Calculated properties

Task: estimate the HSE06 + spin-orbit coupling result for conduction electrons in monoclinic NbBr4 (niobium bromide) (space group C2/m).
Answer: Seebeck coefficient at 600 K (doping 1e+18 per cm³) -680 μV/K, Seebeck coefficient at 600 K (doping 1e+19 per cm³) -482 μV/K, Seebeck coefficient at 600 K (doping 1e+20 per cm³) -287 μV/K and Seebeck coefficient at 600 K (doping 1e+21 per cm³) -107 μV/K

Q: What does r2SCAN + spin-orbit coupling give for electrons in SrSnSiO5 (space group C2/c)?
A: The Seebeck coefficient at 600 K (doping 1e+18 per cm³) is -477 μV/K, the Seebeck coefficient at 600 K (doping 1e+19 per cm³) is -282 μV/K and the Seebeck coefficient at 600 K (doping 1e+20 per cm³) is -113 μV/K.

Q: What does r2SCAN + spin-orbit coupling give for holes in the valence band of yavapaiite-type BaGe(PO4)2 (space group C2/m)?
A: The Seebeck coefficient at 600 K (doping 1e+18 per cm³) is 761 μV/K, the Seebeck coefficient at 600 K (doping 1e+19 per cm³) is 563 μV/K, the Seebeck coefficient at 600 K (doping 1e+20 per cm³) is 365 μV/K and the Seebeck coefficient at 600 K (doping 1e+21 per cm³) is 169 μV/K.

Task: estimate the HSE06 + spin-orbit coupling result for conduction electrons in orthorhombic ZnTa2O6 (zinc tantalum oxide) (space group Imm2).
Answer: Seebeck coefficient at 600 K (doping 1e+18 per cm³) -695 μV/K, Seebeck coefficient at 600 K (doping 1e+19 per cm³) -498 μV/K, Seebeck coefficient at 600 K (doping 1e+20 per cm³) -303 μV/K and Seebeck coefficient at 600 K (doping 1e+21 per cm³) -118 μV/K

Q: What does r2SCAN + spin-orbit coupling give for conduction electrons in tetragonal RbAl(NH2)4 (space group P4/n)?
A: The Seebeck coefficient at 600 K (doping 1e+18 per cm³) is -475 μV/K, the Seebeck coefficient at 600 K (doping 1e+19 per cm³) is -280 μV/K and the Seebeck coefficient at 600 K (doping 1e+20 per cm³) is -111 μV/K.

Q: What does r2SCAN + spin-orbit coupling give for holes in the valence band of orthorhombic MgZnTe2 (magnesium zinc telluride) (space group Pmn21)?
A: The Seebeck coefficient at 600 K (doping 1e+18 per cm³) is 595 μV/K, the Seebeck coefficient at 600 K (doping 1e+19 per cm³) is 398 μV/K, the Seebeck coefficient at 600 K (doping 1e+20 per cm³) is 210 μV/K and the Seebeck coefficient at 600 K (doping 1e+21 per cm³) is 67 μV/K.

Task: estimate the r2SCAN + spin-orbit coupling result for electrons in La4N2Se2S (space group C2/m) (remark: The undoped crystal's own electrons and holes change the coefficient by 10 μV/K or more up to 10¹⁸ per cm³ at 900 K, and the second set's often at heavier doping and lower temperature too. Those values hang on the gap, and on giving electrons and holes the same relaxation time. r2SCAN usually makes a gap too narrow. HSE06 gives these bands a gap of 1.62 eV).
Answer: Seebeck coefficient at 600 K (doping 1e+18 per cm³) -638 μV/K, Seebeck coefficient at 600 K (doping 1e+19 per cm³) -440 μV/K, Seebeck coefficient at 600 K (doping 1e+20 per cm³) -243 μV/K and Seebeck coefficient at 600 K (doping 1e+21 per cm³) -69 μV/K

Q: What does r2SCAN + spin-orbit coupling give for holes in BaAu2(SO4)4 (space group C2/m) (remark: The holes are so heavy that they may hop rather than move in bands, which the calculation assumes)?
A: The Seebeck coefficient at 600 K (doping 1e+18 per cm³) is 793 μV/K, the Seebeck coefficient at 600 K (doping 1e+19 per cm³) is 594 μV/K, the Seebeck coefficient at 600 K (doping 1e+20 per cm³) is 395 μV/K and the Seebeck coefficient at 600 K (doping 1e+21 per cm³) is 190 μV/K.

Task: estimate the HSE06 + spin-orbit coupling result for holes in the valence band of trigonal GeAs4Se7 (space group P-3m1).
Answer: Seebeck coefficient at 600 K (doping 1e+18 per cm³) 615 μV/K, Seebeck coefficient at 600 K (doping 1e+19 per cm³) 461 μV/K, Seebeck coefficient at 600 K (doping 1e+20 per cm³) 264 μV/K and Seebeck coefficient at 600 K (doping 1e+21 per cm³) 81 μV/K

Task: estimate the r2SCAN + spin-orbit coupling result for holes in the valence band of α-PbO2-type MgF2 (remark: The holes are so heavy that they may hop rather than move in bands, which the calculation assumes).
Answer: Seebeck coefficient at 600 K (doping 1e+18 per cm³) 918 μV/K, Seebeck coefficient at 600 K (doping 1e+19 per cm³) 720 μV/K, Seebeck coefficient at 600 K (doping 1e+20 per cm³) 522 μV/K and Seebeck coefficient at 600 K (doping 1e+21 per cm³) 326 μV/K

Q: What does r2SCAN + spin-orbit coupling give for holes in the valence band of NASICON-type KSn2(PO4)3 (remark: The holes are so heavy that they may hop rather than move in bands, which the calculation assumes)?
A: The Seebeck coefficient at 600 K (doping 1e+18 per cm³) is 829 μV/K, the Seebeck coefficient at 600 K (doping 1e+19 per cm³) is 631 μV/K, the Seebeck coefficient at 600 K (doping 1e+20 per cm³) is 432 μV/K and the Seebeck coefficient at 600 K (doping 1e+21 per cm³) is 233 μV/K.

Q: What does r2SCAN + spin-orbit coupling give for conduction electrons in tetragonal Ba2TeF2 (space group I4/mmm)?
A: The Seebeck coefficient at 600 K (doping 1e+18 per cm³) is -550 μV/K, the Seebeck coefficient at 600 K (doping 1e+19 per cm³) is -354 μV/K, the Seebeck coefficient at 600 K (doping 1e+20 per cm³) is -172 μV/K and the Seebeck coefficient at 600 K (doping 1e+21 per cm³) is -63 μV/K.

Task: estimate the r2SCAN + spin-orbit coupling result for conduction electrons in hexagonal Er2NiAs2 (erbium nickel arsenide) (space group P63/mmc) (remark: The undoped crystal's own electrons and holes change the coefficient by 10 μV/K or more up to 10²¹ per cm³ at 300 K, up to 10²¹ at 600 K and up to 10²¹ at 900 K, and the second set's often at heavier doping and lower temperature too. Those values hang on the overlap, and on giving electrons and holes the same relaxation time. r2SCAN can close a real gap. In the DFT code and without spin-orbit coupling, HSE06 gives these bands no gap).
Answer: Seebeck coefficient at 600 K (doping 1e+18 per cm³) -19 μV/K, Seebeck coefficient at 600 K (doping 1e+19 per cm³) -19 μV/K, Seebeck coefficient at 600 K (doping 1e+20 per cm³) -20 μV/K and Seebeck coefficient at 600 K (doping 1e+21 per cm³) -29 μV/K

Q: What does r2SCAN + spin-orbit coupling give for conduction electrons in monoclinic Ca2Ga2GeO7 (space group P21)?
A: The Seebeck coefficient at 600 K (doping 1e+18 per cm³) is -468 μV/K, the Seebeck coefficient at 600 K (doping 1e+19 per cm³) is -273 μV/K and the Seebeck coefficient at 600 K (doping 1e+20 per cm³) is -107 μV/K.

Q: What does r2SCAN + spin-orbit coupling give for electrons in MgSnN2 (space group I-42d)?
A: The Seebeck coefficient at 600 K (doping 1e+18 per cm³) is -360 μV/K, the Seebeck coefficient at 600 K (doping 1e+19 per cm³) is -176 μV/K and the Seebeck coefficient at 600 K (doping 1e+20 per cm³) is -57 μV/K.

Q: What does r2SCAN + spin-orbit coupling give for holes in Hf2Pt2GaSb (space group I-42d) (remark: The undoped crystal's own electrons and holes change the coefficient by 10 μV/K or more up to 10¹⁸ per cm³ at 900 K, and the second set's often at heavier doping and lower temperature too. Those values hang on the gap, and on giving electrons and holes the same relaxation time. HSE06 gives these bands a gap of 1.20 eV)?
A: The Seebeck coefficient at 600 K (doping 1e+18 per cm³) is 630 μV/K, the Seebeck coefficient at 600 K (doping 1e+19 per cm³) is 432 μV/K, the Seebeck coefficient at 600 K (doping 1e+20 per cm³) is 240 μV/K and the Seebeck coefficient at 600 K (doping 1e+21 per cm³) is 84 μV/K.